First-principles data

At the HSE06+D3 level, Sb2SeS3 in Cm shows a ΔH_mix relative to SbSe₂ (C2/m) and SbS₂ (C2/m) of 2.958 meV per atom.

At the HSE06+D3 level, Sb2Se3S in Cm shows a ΔH_mix relative to SbSe₂ (C2/m) and SbS₂ (C2/m) of -0.189 meV per atom.